Compound; Symmetry; System; Theory; Result
tetragonal ordered ZnTe0.5S0.5; I-42d; temperature: 300; r2SCAN; "maximum directional lattice thermal conductivity at 300 K from the Boltzmann transport equation with r2SCAN 14.49 W/mK; r2SCAN-BTE orientationally averaged lattice thermal conductivity at 300 K in the isotopically pure limit 15.24 W/mK; four-phonon contribution to the total scattering rate of heat-carrying phonons at 300 K (BTE, r2SCAN) 19.0 %; Λ at κ_cum/κL = 0.5 (r2SCAN phonon BTE, 300 K) 223.9 nm; lattice contribution to the thermal conductivity along a at 300 K (Boltzmann transport, r2SCAN functional) 14.18 W/mK; κ_lat,b (300 K, BTE, r2SCAN) 14.18 W/mK"
Tm2RuSn2; C2/m; -; r2SCAN+rVV10; "density 9.78 g/cm^3; energy relative to the most stable decomposition products 21 meV/atom; DOS at EF 0.43 per eV per atom"
TiIr3Al2; C2/m; -; r2SCAN; "density 13.42 g/cm^3; E_coh 6.58 eV/atom; DOS at EF 0.235 per eV per atom"
α-quartz-type BeF2; -; -; r2SCAN0; magnetization M 0.00 μB/atom